Calculated properties

RPBE predicts that Ru grain-boundary diffusion in fcc Cu along the Σ5 (310)[001] symmetric tilt boundary (remark: the same calculation in r2SCAN missed its lab check; may depend on the cell's width) has an activation energy including any defect formation (along [1-30]) of 1.45 eV, an activation energy in the easiest direction minus the bulk's of -1.17 eV and an activation energy in the easiest direction minus the bulk's, plus the segregation energy of -1.24 eV.

r2SCAN gives intragranular diffusion of Zr in bulk Ru (remark: this method missed its lab check) an activation energy including any defect formation of 4.75 eV.

PBEsol gives W diffusion along the Σ13 (431)[-111] symmetric tilt grain boundary in bcc Mo (remark: the same calculation in r2SCAN missed its lab check) an activation energy including any defect formation (along [-111]) of 2.87 eV, an activation energy including any defect formation (along [2-57]) of 2.87 eV, an activation energy in the easiest direction minus the bulk's of -1.60 eV and an activation energy in the easiest direction minus the bulk's, plus the segregation energy of -1.59 eV.

RPBE predicts that H diffusion along the coincidence interface of Ir(111) with Al-terminated α-Al2O3(0001) (matched at 3:1 surface cells, rotated by 30°, Al2O3 strained by -1.1% and -1.1%) (remark: the same calculation in r2SCAN missed its lab check; an idealized interface; the cell's two interfaces act on each other across the thin layer) has an activation energy including any defect formation (along [-101]) of 0.32 eV and an activation energy including any defect formation (along [1-21]) of 0.32 eV.

PBEsol predicts that Ti diffusion along the Σ3 (111)[1-10] symmetric tilt grain boundary in fcc Rh (remark: the same calculation in r2SCAN missed its lab check) has an activation energy including any defect formation (along [1-10]) of 3.63 eV, an activation energy including any defect formation (along [11-2]) of 3.63 eV, an activation energy in the easiest direction minus the bulk's of -0.44 eV and an activation energy in the easiest direction minus the bulk's, plus the segregation energy of -0.54 eV.

RPBE predicts that lateral Pd diffusion within the coincidence-lattice interface of Cu(111) on N-terminated TiN(111) (4:3 coincidence cell, rotation angle 30°, TiN strained by -2.4% and -2.4%) (remark: the same calculation in r2SCAN missed its lab check; an idealized interface) has an activation energy including any defect formation (along [-101]) of 0.91 eV, an activation energy including any defect formation (along [1-21]) of 0.91 eV, an activation energy in the easiest direction minus the bulk's of -0.91 eV and an activation energy in the easiest direction minus the bulk's, plus the segregation energy of -0.94 eV.

r2SCAN gives intragranular diffusion of Cl in bulk W (remark: this method missed its lab check) an activation energy including any defect formation of 3.98 eV.

r2SCAN predicts that Si self-diffusion along the Σ9 (114)[1-10] symmetric tilt grain boundary in diamond-cubic Si (charge 0) (remark: not checked against measurements) has an activation energy including any defect formation (along [1-10]) of 2.77 eV and an activation energy including any defect formation (along [22-1]) of 3.40 eV.